Computed values

Task: estimate the r2SCAN+rVV10 result for hexagonal Nb3Te4 (10-10) grown on tetragonal SrAu2O4 (112).
Answer: shortest distance across 1.77 Å and interface dipole -2.14 eV

Q: What does r2SCAN+rVV10 give for Pd(111) on Mo2N(101) (anti-anatase structure) (remark: this method failed its lab check)?
A: The work of separation is 3.54 J/m² and the work of adhesion (at most twice the metal's surface energy) is 3.54 J/m².